Computed values

- double perovskite Sr$_2$TmRuO$_6$: r2SCAN meta-GGA bulk modulus 157 GPa
- Fe$_2$Rh (P$\bar{3}$m1): r2SCAN meta-GGA highest magnetic moment on any atom 3.28 μ_B, μ$_{0M}$ 2.12 T, abs(P(E$_F$)) 19 %, energy by which FM order is favored over the best competing order 156 meV per magnetic atom
- orthorhombic NiAlBO4 (Pnma): r2SCAN+U net magnetic moment μ 0.00 μB per atom
- CrNi$_2$Ir (P4/mmm): r2SCAN meta-GGA net magnetic moment μ 0.38 μB per atom
- Nb2SeS2 (C2221): PET-OMat, harmonic, on a structure that the potential relaxed and DFT didn't lowest Γ-point optical phonon frequency from a machine-learned potential (negative if imaginary) 70 cm^-1, ω$_{max}$(Γ) (MLIP, no LO-TO splitting) 391 cm^-1, lowest vibrational wavenumber among modes that double the unit cell (machine-learned force field, negative when imaginary) 45 cm^-1, most negative phonon frequency (MLIP, 0 if no imaginary modes) 0 cm^-1, upper limit of the phonon spectrum predicted by an ML potential 391 cm^-1, average vibrational frequency calculated with a machine-learned force field 232 cm^-1
- PrZn3 (Pnma), (001) surface: r2SCAN meta-GGA surface formation energy 1.05 J m-2
- Lu2ZrO5 (C2/c): r2SCAN meta-GGA volumetric mass density 7.90 g/cc, E$_{compound}$ − E$_{competing}$ phases 66 meV per atom, E$_{coh}$ per atom 7.33 eV atom⁻¹
- AlAsO$_4$ (P$\bar{4}$2$_1$m): r2SCAN meta-GGA E$_f$ -2.15 eV atom⁻¹; vs experiment: AlAsO4 (P3121): formation enthalpy -1431.1 kJ/mol (298.15 K)